Compound  System  Method  Remark  Energy relative to rutile [meV per formula unit]
α-PbO2-structured TiO2 with 1 Be_Ti and 2 Sb_Ti substitutions in 16 formula units  most stable of the configurations tested, unstressed  LDA  the same calculation in r2SCAN+rVV10 missed its lab check; the rutile cell is partly reconstructed; the rutile cell can't hold a distortion that may lower it; the α-PbO2-type cell is partly reconstructed; these methods wrongly put other TiO2 phases below rutile; the α-PbO2-type cell's phonons weren't tested  -8.2
α-PbO2-type TiO2 with 1 Zn for Ti and 2 Sb for Ti in 16 formula units  lowest arrangement found, stress-free  PBEsol  the same calculation in r2SCAN+rVV10 missed its lab check; the rutile cell can't hold a distortion that may lower it; these methods wrongly put other TiO2 phases below rutile; the α-PbO2-type cell's phonons weren't tested  -12.6